First-principles data

[HSE06] AlN, Ag-on-Al substitution, charge 0, spin 1, about C1 symmetry, nucleus: Al with 4 N at 1.87 to 1.89 Å, 1.87 Å from the atom with the most spin, the lower in axial coupling's size of 2 such (remark: the isotropic part lacks core polarization): ²⁷Al Fermi contact coupling A_iso = -9.24 MHz, ²⁷Al anisotropic hyperfine constant b (A∥ = a + 2b) = 0.27 MHz